With PBEsol on HSE06 geometries, we obtain for the Ca–Ga complex (CaAl–GaAl) in aluminum nitride (charge 0, spin 1/2, about C1 symmetry, nucleus: N with 4 Al at 1.86 to 1.91 Å, 2.79 Å from the atom with the most spin) an a_iso(¹⁴N) of 1.84 MHz, an axial part b of the ¹⁴N hyperfine interaction (A∥ = a_iso + 2b) of 3.33 MHz, an e²Qq/h (¹⁴N) of 0.09 MHz and a ∫(ρ↑ − ρ↓) dV over the atom's Voronoi cell of 0.062 electrons.

Calculations on Be on Ga's site in wurtzite GaN in P63mc (charge 0, spin 1/2, about C3v symmetry, nucleus: N with 3 Ga at 1.94 Å, with the most spin) with PBEsol on HSE06 geometries yield an a_iso(¹⁴N) of 17.8 MHz, an axial part b of the ¹⁴N hyperfine interaction (A∥ = a_iso + 2b) of 25.0 MHz, an e²Qq/h (¹⁴N) of 2.41 MHz and a ∫(ρ↑ − ρ↓) dV over the atom's Voronoi cell of 0.548 electrons.

With r²SCAN on HSE06 geometries, we obtain for the B–O complex (BN–ON) in hexagonal boron nitride (at the measured lattice, charge 0, spin 1/2, about C1 symmetry, nucleus: N with 3 B at 1.44 to 1.45 Å, 3.27 Å from the atom with the most spin, the higher in isotropic coupling's size of 2 such) (remark: in a test radical the isotropic part was over 25% off the all-electron value) an a_iso(¹⁴N) of 4.74 MHz and an axial part b of the ¹⁴N hyperfine interaction (A∥ = a_iso + 2b) of 1.15 MHz.

Calculations on the C–Ti complex (CSi–TiSi) in beta-silicon nitride (charge +1, spin 1/2, about C1 symmetry, nucleus: N with 3 Si at 1.73 Å, 2.8 Å from the atom with the most spin) with r²SCAN on HSE06 geometries (remark: in a test radical the isotropic part was over 25% off the all-electron value) yield an a_iso(¹⁴N) of 1.74 MHz and an axial part b of the ¹⁴N hyperfine interaction (A∥ = a_iso + 2b) of 1.31 MHz.